Simulation summary

Task: estimate the DFT-r2SCAN result for AlSiO2N [No. 9].
Answer: enthalpy of formation -2.4 eV per atom

Q: What does rev-vdW-DF2 give for La2SI2 [R-3m]?
A: The enthalpy of formation is -1.8 eV per atom.

Task: estimate the r2SCAN+U result for MgNiFe2Mo2O8 [No. 12].
Answer: enthalpy of formation -1.9 eV per atom

Task: estimate the SCAN result for Be37Si5P26 [No. 21].
Answer: enthalpy of formation -0.3 eV per atom